DFT results

Task: estimate the DFT (r2SCAN) result for ZrTa2C3 (P21/m) (-1% uniaxial strain along [001]).
Answer: N(E) within ~0.4 eV of E<sub>F</sub> 0.270 states/eV per atom, elastic strain energy 1.691 meV/atom and uniaxial tensile stress (negative in compression) -4.712 GPa